We ran DFT (LDA) on a neutral Co vacancy (VCo) in TaCo₂Al₅ (I4/mmm) (40-atom cell) and found that its density of states within about 0.4 eV of the Fermi energy is 0.345 states/eV per atom.
When Ti₄ZnAl₁₁ (P4mm) is calculated with TASK, the density of states within about 0.4 eV of the Fermi energy is 0.306 states/eV per atom.
We ran DFT-r2SCAN on PdZn₇ (Fm3̄m) and found that its density of states within about 0.4 eV of the Fermi energy is 0.235 states/eV per atom.
When a Ca atom occupying a Sr lattice site (CaSr) in SrPdIn₄ (P2₁/m) (1 in 4) is calculated with SG4 (remark: doubtful), the density of states within about 0.4 eV of the Fermi energy is 0.399 states/eV per atom.
When Mg₆VFeO₈ (P4/mmm) is calculated with TASK, the density of states within about 0.4 eV of the Fermi energy is 0.215 states/eV per atom, the spin polarization ratio near the Fermi energy is -26.96 % and the maximum site-projected spin moment is 3.644 μ_B.
We ran DFT (LDA) on a Zr atom occupying a Ti lattice site (ZrTi) in TiGaAl (I4₁/amd) (1 in 8) and found that its density of states within about 0.4 eV of the Fermi energy is 0.444 states/eV per atom.
When a Br atom occupying a B lattice site (BrB) in Nb₃B₂ (P4/mbm) (1 in 12) is calculated with BLYP, the density of states within about 0.4 eV of the Fermi energy is 0.347 states/eV per atom.
When MgVPd₁₄ (P4/mmm) is calculated with DFT-PBEsol, the density of states within about 0.4 eV of the Fermi energy is 1.181 states/eV per atom, the spin polarization ratio near the Fermi energy is 4.71 % and the maximum site-projected spin moment is 0.452 μ_B.
When NbPtS4 (P2/m) is calculated with HSE06+D3(BJ), the density of states within about 0.4 eV of the Fermi energy is 0.408 states/eV per atom.
We ran HSE12s on a Mg atom occupying an Al lattice site (MgAl) in L10 TiAl (25% Mg) and found that its density of states within about 0.4 eV of the Fermi energy is 0.653 states/eV per atom.
When La₂PtPdP₂ (P6̄m2) is calculated with optB86b-vdW, the density of states within about 0.4 eV of the Fermi energy is 0.393 states/eV per atom.
When Sn substituting for Ta (site 1 of 2) in TiTaC (R3m) (1 in 8) is calculated with r2SCAN-L, the density of states within about 0.4 eV of the Fermi energy is 0.648 states/eV per atom.
We ran DFT-HSE06 on a neutral Se vacancy (VSe) (next to 1 Cu and 3 Pd) in Pd₅CuSe₈ (I4̄m2) (28-atom cell) and found that its density of states within about 0.4 eV of the Fermi energy is 0.356 states/eV per atom.
When a neutral Ca vacancy (VCa) in Ca₆LaTe₈ (I4/mmm) (30-atom cell) is calculated with DFT-HSE06, the density of states within about 0.4 eV of the Fermi energy is 0.545 states/eV per atom.
We ran DFT-r2SCAN on a neutral Co vacancy (VCo) in Fe₉Co₂Pt (P4/mmm) (24-atom cell) and found that its density of states within about 0.4 eV of the Fermi energy is 0.506 states/eV per atom, its spin polarization ratio near the Fermi energy is -48.34 %, its M_tot per cell is 56.58 μ_B and its maximum site-projected spin moment is 3.070 μ_B.
We ran r2SCAN+rVV10 on a Co atom occupying a Nb lattice site (CoNb) in NbO (Pm3̄m) (1 in 12) and found that its density of states within about 0.4 eV of the Fermi energy is 0.365 states/eV per atom, its spin polarization ratio near the Fermi energy is 6.07 %, its M_tot per cell is 2.002 μ_B and its maximum site-projected spin moment is 1.891 μ_B.
We ran DFT-r2SCAN on neutral antisite As on the P sublattice (AsP) in Hf₄Sb₂AsP (P3̄m1) (32-atom cell) and found that its density of states within about 0.4 eV of the Fermi energy is 0.247 states/eV per atom.
When a neutral Ag-on-As antisite in Ag2ZnAsS4 (I-4) (32-atom cell) is calculated with DFT (LDA), the density of states within about 0.4 eV of the Fermi energy is 0.259 states/eV per atom.
When Mn₇CdO₁₂ (Im3̄) is calculated with DFT-PBEsol, the density of states within about 0.4 eV of the Fermi energy is 0.353 states/eV per atom, the spin polarization ratio near the Fermi energy is -2.05 % and the maximum site-projected spin moment is 3.401 μ_B.
We ran HSEsol on a neutral N interstitial (Nᵢ) in Pd₅CuIn₂ (Pbam) (32-atom cell) and found that its density of states within about 0.4 eV of the Fermi energy is 0.248 states/eV per atom.
We ran HISS on Zn substituting for In (6-fold site) in In3S4 (I41/amd) (1 in 12) and found that its density of states within about 0.4 eV of the Fermi energy is 0.248 states/eV per atom.
We ran DFT-PBEsol on Fe₂₃RuSi₄ (R3m) and found that its density of states within about 0.4 eV of the Fermi energy is 0.915 states/eV per atom, its spin polarization ratio near the Fermi energy is 24.27 % and its maximum site-projected spin moment is 2.412 μ_B.
We ran DFT-HSE06 on MnAg8Cu2 (C2/m) and found that its density of states within about 0.4 eV of the Fermi energy is 0.240 states/eV per atom, its spin polarization ratio near the Fermi energy is -6.43 % and its maximum site-projected spin moment is 4.554 μ_B.
When a Sn atom occupying a C lattice site (SnC) in Ge₆Si₃C (I4̄m2) (1 in 5) is calculated with DFT-PBEsol, the density of states within about 0.4 eV of the Fermi energy is 0.081 states/eV per atom.
When a Ge atom occupying a Si lattice site (GeSi) in Ti₂Si (I4/mcm) (1 in 8) is calculated with DFT-r2SCAN, the density of states within about 0.4 eV of the Fermi energy is 0.558 states/eV per atom.
When a neutral Rb vacancy (VRb) (17-fold site) in Rb₅Hg₁₉ (I4/m) (24-atom cell) is calculated with vdW-DF-C09, the density of states within about 0.4 eV of the Fermi energy is 0.295 states/eV per atom.
When a neutral Rh vacancy in SrRh2SiGe (I4mm) (25-atom cell) is calculated with AM05, the density of states within about 0.4 eV of the Fermi energy is 0.375 states/eV per atom.
We ran DFT (LDA) on a Cd atom occupying an In lattice site (CdIn) (12-fold site) in Ag₇Cu₂In₃ (Pm) (1 in 9) and found that its density of states within about 0.4 eV of the Fermi energy is 0.298 states/eV per atom.
We ran MS0 on an Ir atom occupying a Co lattice site (IrCo) in Co₂ZrSi₂ (I4/mmm) (10% Ir) and found that its density of states within about 0.4 eV of the Fermi energy is 0.402 states/eV per atom.
We ran rVV10 on a neutral Hf interstitial in Hf2Zr2TaSe10 (P-3m1) (45-atom cell) and found that its density of states within about 0.4 eV of the Fermi energy is 0.373 states/eV per atom.
We ran rev-vdW-DF2 on Li substituting for Nb in Nb3Te (Pm-3n) (4.17% Li) and found that its density of states within about 0.4 eV of the Fermi energy is 0.571 states/eV per atom.
We ran DFT-HSE06 on an Ag atom occupying a Ru lattice site (AgRu) in BaLaRu₂Ge₂ (P4mm) (1 in 8) and found that its density of states within about 0.4 eV of the Fermi energy is 0.533 states/eV per atom.